{"compound": "ordered Ga0.75Al0.25As", "space_group": "Amm2, #38", "method": "MACE-MPA-0 (machine-learned potential)", "volume per atom [Å^3/atom]": 23.6}
{"compound": "TiWSi", "space_group": "I4mm, #107", "method": "GGA-PBEsol", "volume per atom [Å^3/atom]": 14.6}